Simulation summary

| formula | system | method | remark | result |
|---|---|---|---|---|
| Ga-Zn-O in the amorphous phase (Ga:Zn at. ratio 5:1) | O atom (bonded to 3 Ga at 1.88 to 1.91 Å), pristine structure from quench run 5 | r2SCAN | such values missed their lab check; a learned potential made the glass | nuclear quadrupole coupling constant C_Q of ¹⁷O 6.08 MHz; η (EFG) 0.39 |
| In-Zn-O in the amorphous phase (In:Zn at. ratio 1:1) | O atom (neighbours Zn at 1.99 Å (which has 4 O), In at 2.10 Å (6 O), In at 2.23 Å (6 O), In at 2.28 Å (5 O)), pristine structure from quench run 5 | HSE06 ΔSCF on r2SCAN geometries | not checked against measurements; a learned potential made the glass | O 1s core-level shift (CLS) from the mean O binding energy in the pristine film 0.00 eV |
| gaseous PtCp2 | name: bis(cyclopentadienyl)platinum | binary-encounter-Bethe (BEB) theory on Hartree-Fock orbitals with an ωB97M-V threshold | not checked against measurements | electron collisional ionisation rate coefficient in a Maxwellian plasma with kT_e = 2 eV 1.8e-15 m³/s; electron collisional ionisation rate coefficient in a Maxwellian plasma with kT_e = 3 eV 9.7e-15 m³/s; electron collisional ionisation rate coefficient in a Maxwellian plasma with kT_e = 5 eV 4.8e-14 m³/s; electron collisional ionisation rate coefficient in a Maxwellian plasma with kT_e = 10 eV 2.1e-13 m³/s |
| Ga<sub>2</sub>O<sub>3</sub> (amorphous) | one Ne atom | transition-state theory on rev-vdW-DF2 on r2SCAN+rVV10 geometries | not checked against measurements; a learned potential made the glass; uncertain by an order of magnitude or more; a real film may be far more permeable; in some cells the barrier is only a lower bound for its path, or one of the path's saddles is unconfirmed, so the barrier may be too low, or a lower path may be missing | lg P at 25 °C (permeability P in mol/(m·s·Pa), dilute permeant, median over 5 cells) -56.8; lg P at 200 °C (permeability P in mol/(m·s·Pa), dilute permeant, median over 5 cells) -41.0; lg P at 400 °C (permeability P in mol/(m·s·Pa), dilute permeant, median over 5 cells) -33.0 |
| tetragonal (P42/nmc) Hf<sub>0.25</sub>Zr<sub>0.75</sub>O<sub>2</sub> doped with 3.12 at.% Ti (cation basis) | stress-free, Zr<sub>24</sub>Hf<sub>7</sub>TiO<sub>64</sub> SQS supercell, one configuration | r2SCAN+rVV10 | - | effective coordination of Ti atoms 4.1; average bond length of Ti 1.881 Å; effective coordination of Zr atoms 6.6; average bond length of Zr 2.151 Å; effective coordination of Hf atoms 6.7; average bond length of Hf 2.143 Å |
| InGaZnO<sub>4</sub> (amorphous, low density, 5.24 g/cm³) | In atom (bonded to 4 O; 3.73 Å from the defect) at an O vacancy with one H 4.2 Å away (charge -1; as H on metal; the missing O was bonded to 2 In and 1 Zn; the metals nearest to the vacant site are In at 1.6 Å, In at 1.8 Å, Zn at 2.2 Å, Zn at 2.6 Å and In at 3.4 Å) | LAK on r2SCAN geometries | such values missed their lab check, which had only other elements; a learned potential made the glass; metals trap two of the electrons, and in HSE06 such forms are almost never as stable as charge +1 | ¹¹⁵In nuclear quadrupole coupling constant (C_Q) 260 MHz |
| perovskite BaZrO<sub>3</sub> supercell of 8 formula units with 1 Zr replaced by W and 1 Ba removed | lowest-energy config. found, stress = 0, SG R3m, pseudocubic a ≤ b ≤ c | PBEsol on r2SCAN+rVV10 geometries | this method missed its lab check | ε<sub>∞</sub>,aa 5.00; ε^∞_bb 5.00; optical permittivity ε<sub>∞</sub> along c 5.00 |
| wurtzite aluminium nitride | hafnium replacing aluminum neighboring oxygen replacing nitrogen, charge +1, spin 1/2, about C1 symmetry, nucleus: N with 3 Al at 1.87 to 1.90 Å and 1 Hf at 2.10 Å, 2.1 Å from the atom with the most spin | r2SCAN on HSE06 geometries | - | quadrupolar coupling constant C<sub>Q</sub> for nitrogen-14 -0.78 MHz; spin density integrated over the atom's Voronoi cell 0.044 electrons |